Simulation summary

Crystal & Symmetry & System & Functional & Remark & Quadrupole coupling eQVzz/h of ²⁷Al [MHz] & Field-gradient asymmetry η & Net spin on the atom (in its Voronoi cell) [electrons] & Net s spin on the atom (in its PAW sphere) [electrons] & Net p spin on the atom (in its PAW sphere) [electrons] & Net d spin on the atom (in its PAW sphere) [electrons] \\
\hline
wurtzite AlN & P63mc & Hf on Al's site next to Hf on Al's site, charge 0, spin 1, about Cs symmetry, nucleus: Al with 4 N at 1.88 to 1.91 Å, 3.04 Å from the atom with the most spin & hybrid DFT (HSE06) & the ground state is unsure & 2.95 & 0.19 & 0.086 & 0.001 & 0.006 & 0.009 \\
corundum (aluminium oxide) & - & Hf-Zn pair (HfAl–ZnAl), charge -1, spin 1/2, about C1 symmetry, nucleus: Al with 6 O at 1.78 to 2.01 Å, 3.63 Å from the atom with the most spin & hybrid DFT (HSE06) & - & -6.77 & 0.36 & 0.006 & 0.003 & 0.002 & 0.001 \\